Simulation summary

DFT (r2SCAN) run on Al3Sc(111) / SiO2(0001) α-quartz (O-terminated) coincidence interface containing interstitial F, most stable interstitial site, one solute atom per 0.87 nm², matched at 3:4 surface cells, rotated by 30°, SiO2 strained by 1.7% and 1.7% (remark: not checked against measurements; an idealized interface, with no sites tried inside the SiO2; the partner has distorted; a lower structure may exist) finished: segregation energy from the Al3Sc lattice interior, interstitial reference site (negative = stable segregation) = -3.63 eV
DFT (r2SCAN) run on interstitial C at the Σ11 (113)[1-10] symmetric tilt grain boundary in L12 Al3Sc, one solute atom per 1.11 nm² (remark: not checked against measurements) finished: minimum segregation energy over all sites, referenced to an interstitial site in bulk Al3Sc (negative = attractive) = -0.43 eV